Calculated properties

RuGa2(001)/BaO2H2(10-1) interface by r2SCAN+rVV10 with HSE06 band edges -> valence band offset Ev(RuGa2) − Ev(BaO2H2) 4.04 eV, conduction band offset Ec(RuGa2) − Ec(BaO2H2) -1.84 eV
KNbO3(100)/InP(100) interface, fit 2 by r2SCAN+rVV10 with HSE06 band edges -> valence band offset Ev(KNbO3) − Ev(InP) -1.17 eV, conduction band offset Ec(KNbO3) − Ec(InP) 0.737 eV
In0.3125Al0.6875Sb/In0.25Al0.4375Ga0.3125As0.0625Sb0.9375 on In0.625Al0.375Sb(001) by HSE06 with spin–orbit coupling -> conduction band offset Ec(In0.25Al0.4375Ga0.3125As0.0625Sb0.9375) − Ec(In0.3125Al0.6875Sb) -0.397 eV, valence band offset Ev(In0.3125Al0.6875Sb) − Ev(In0.25Al0.4375Ga0.3125As0.0625Sb0.9375) -0.139 eV, calculated band gap of In0.3125Al0.6875Sb 1.13 eV, calculated band gap of In0.25Al0.4375Ga0.3125As0.0625Sb0.9375 0.597 eV
Si0.6Zn0.4O1.6 on GaN by r2SCAN meta-GGA (remark: a learned potential made the glass) -> insulator density 3.03 g/cm³, insulator's high-frequency relative permittivity ε∞ 2.44
KBiS2(10-14)/rhombohedral GeTe(11-20) interface, fit 2 by r2SCAN+rVV10 with HSE06 band edges -> valence band offset Ev(KBiS2) − Ev(GeTe) -1.21 eV, conduction band offset Ec(KBiS2) − Ec(GeTe) -0.219 eV
Ta(110)/Ag2MoO4(110) junction by r2SCAN+rVV10 -> shortest interatomic distance across the interface 2.02 Å, dipole-induced potential shift at the interface 0.101 eV
LiPb(11-20)/KZnF3(110) contact, fit 2 by r2SCAN+rVV10 with HSE06 band edges (remark: this method failed a lab check: a barrier's change between two metals on one substrate) -> Schottky barrier to the conduction band 0.873 eV, Schottky barrier to the valence band 5.50 eV
hexagonal CuAlO2(11-20)/ScAlN2(100) [wurtzite (11-20)] junction by r2SCAN+rVV10 -> W_sep 2.44 J m-2, shortest interatomic distance across the interface 1.85 Å, dipole-induced potential shift at the interface 1.72 eV
LaN(100)/GaP(110) junction by r2SCAN+rVV10 -> W_sep 0.966 J m-2, shortest interatomic distance across the interface 1.99 Å, dipole-induced potential shift at the interface -2.29 eV
Ta(110)/RbLaO2(10-14) junction by r2SCAN+rVV10 (remark: this method failed a lab check: work of separation) -> W_sep 1.43 J m-2
Au(110)/Sr2Si(010) junction, fit 2 by r2SCAN+rVV10 -> shortest interatomic distance across the interface 2.37 Å, dipole-induced potential shift at the interface 2.23 eV
GaAs/AlP interface, pseudomorphic on AlP(110) by HSE06 with spin–orbit coupling -> conduction band offset Ec(AlP) − Ec(GaAs) -0.366 eV, valence band offset Ev(GaAs) − Ev(AlP) 1.38 eV, calculated band gap of GaAs 1.24 eV, calculated band gap of AlP 2.25 eV
ScPtSb(100)/KCl(100) interface by r2SCAN+rVV10 with HSE06 band edges -> valence band offset Ev(ScPtSb) − Ev(KCl) 5.41 eV, conduction band offset Ec(ScPtSb) − Ec(KCl) -0.402 eV
AlTi4N3(0001)/cubic GeTe(100) junction by r2SCAN+rVV10 (remark: this method failed a lab check: work of separation) -> W_sep 3.29 J m-2
strontium nickel phosphide SrNi5P2 in Immm by r2SCAN meta-GGA -> incompressibility 123 GPa
F-43m InAs(110) on Pnma Sr3GeO(100) by r2SCAN+rVV10 with HSE06 band edges -> valence band offset Ev(InAs) − Ev(Sr3GeO) -0.251 eV, conduction band offset Ec(InAs) − Ec(Sr3GeO) -0.618 eV